Computed values

a Σ9(114) grain boundary in Mo with O at interstitial sites 1 and 3 was studied in r²SCAN (VASP, on a learned potential's structure, cutoff ev: 450, mesh ang: 32, semicore: True), where its segregation energy per defect equals -2.47 eV and its boundary energy equals -1.62 J/m².

Within HSE06 (our DFT code, on a learned potential's structure, coarse mesh), the C-doped Mo Σ13(510) GB (C_i at site 1 + C_Mo at the tight site) is found to have a segregation energy per defect of -1.71 eV and a boundary energy of -0.0100 J/m².

a Σ17(223) copper grain boundary with sulfur replacing the host atom at the roomy site was studied in r²SCAN (VASP, on a learned potential's structure, mesh ang: 48), where its segregation energy per defect equals -0.25 eV.

a (20-21) grain boundary in ruthenium doped substitutionally with carbon at the site of large local atomic volume was studied in r²SCAN, where its segregation energy per defect equals 1.12 eV, its boundary energy equals 1.76 J/m², its excess volume equals 0.736 Å and its specific resistance equals 0.828 fΩ m².

Within PET-MAD (a learned potential), a (20-21) grain boundary in Ru with interstitial O at site 2 is found to have a segregation energy per defect of -0.96 eV and an excess volume of 0.336 Å.

Within r²SCAN, a Σ13(134) Cu grain boundary with O substituted at the loose site and a vacancy at the tight site is found to have a segregation energy per defect of -0.828 eV, a boundary energy of 0.723 J/m², an excess volume of 0.737 Å and a specific resistance of 0.759 fΩ m².

Within r²SCAN, the Mo Σ3(111) GB with two S interstitials (sites 1 and 3) is found to have a segregation energy per defect of -2.20 eV and an excess volume of 1.89 Å.

Within PET-MAD (a learned potential), a Σ19(331) grain boundary in Cu with C in hole 1 and C in hole 2 is found to have a segregation energy per defect of -0.0700 eV, a boundary energy of 0.76 J/m² and an excess volume of 0.774 Å.

a (10-13) grain boundary in Ru with interstitial S at site 1 was studied in r²SCAN, where its segregation energy per defect equals -0.89 eV, its boundary energy equals 0.16 J/m² and its excess volume equals 0.488 Å.